DFT results

At the r2SCAN level, La$_2$NiSn$_6$ (space group Amm2) shows a C44 of 42.2 GPa, a C55 of 38.4 GPa and a C66 of 53.1 GPa.